- monoclinic Ti3CsO6 [C2/m]: DFT-PBEsol average surface energy γ_avg of the Wulff particle 0.48 J/m2, Wulff area fraction of the main facet family 41 %, flatness of the minimum-surface-energy crystal shape 2.21, elongation ratio of the Wulff shape 1.31, degree of sphericity of the equilibrium crystal habit 0.79, energy of formation of a 5 nm nanocrystal -2.877 eV atom⁻¹
- hexagonal TiS (titanium(II) sulfide) [P-6m2]: DFT-r2SCAN average surface energy γ_avg of the Wulff particle 1.64 J/m2, flatness of the minimum-surface-energy crystal shape 1.01, elongation ratio of the Wulff shape 1, degree of sphericity of the equilibrium crystal habit 0.95, energy of formation of a 5 nm nanocrystal -1.459 eV atom⁻¹
- hexagonal Al3RbCs2Si3 [P6_3/mcm], face: (0 0 1): DFT-r2SCAN average surface energy γ_avg of the Wulff particle 0.49 J/m2, Wulff area fraction of the main facet family 32 %, flatness of the minimum-surface-energy crystal shape 1.32, elongation ratio of the Wulff shape 1, degree of sphericity of the equilibrium crystal habit 0.93, energy of formation of a 5 nm nanocrystal 0.060 eV atom⁻¹
- cubic Mo2O3 (molybdenum sesquioxide) [Ia-3]: r2SCAN+U average surface energy γ_avg of the Wulff particle 1.28 J/m2, flatness of the minimum-surface-energy crystal shape 1, elongation ratio of the Wulff shape 1, degree of sphericity of the equilibrium crystal habit 0.89, energy of formation of a 5 nm nanocrystal -1.706 eV atom⁻¹
- hexagonal dysprosia: DFT-r2SCAN average surface energy γ_avg of the Wulff particle 1.09 J/m2, Wulff area fraction of the main facet family 69 %, flatness of the minimum-surface-energy crystal shape 1.18, elongation ratio of the Wulff shape 1, degree of sphericity of the equilibrium crystal habit 0.87, energy of formation of a 5 nm nanocrystal -3.741 eV atom⁻¹
- Ti2HgO [P-3m1]: DFT-r2SCAN average surface energy γ_avg of the Wulff particle 0.91 J/m2, Wulff area fraction of the main facet family 36 %, flatness of the minimum-surface-energy crystal shape 1.55, elongation ratio of the Wulff shape 1, degree of sphericity of the equilibrium crystal habit 0.85, energy of formation of a 5 nm nanocrystal -1.262 eV atom⁻¹
- monoclinic In4MgTe4 [C2/m]: r2SCAN+rVV10 average surface energy γ_avg of the Wulff particle 0.37 J/m2, Wulff area fraction of the main facet family 25 %, flatness of the minimum-surface-energy crystal shape 1.49, elongation ratio of the Wulff shape 1.01, degree of sphericity of the equilibrium crystal habit 0.91, energy of formation of a 5 nm nanocrystal -0.355 eV atom⁻¹
- tetragonal BeCaGe [P4/nmm]: DFT-r2SCAN average surface energy γ_avg of the Wulff particle 0.69 J/m2, Wulff area fraction of the main facet family 50 %, flatness of the minimum-surface-energy crystal shape 1.79, elongation ratio of the Wulff shape 1, degree of sphericity of the equilibrium crystal habit 0.86, energy of formation of a 5 nm nanocrystal -0.335 eV atom⁻¹